DFT results

bare Pt(111), surface Pt atom (bonded to 9 Pt, and to Cl of the adsorbate; 0.1 Å above the adsorbate-free surface's top heavy atom; one of 2 alike) beside intact adsorbed HfCl4, coverage 0.94 per nm² / PBEsol ΔSCF on r2SCAN+rVV10 geometries (remark: its lab check passed, but had no case like this) / EB(Pt 4f7/2) (EF = 0, calibrated to one experimental line): 71.06 eV / Pt 4f7/2 binding energy shift relative to the substrate peak: 0.00 eV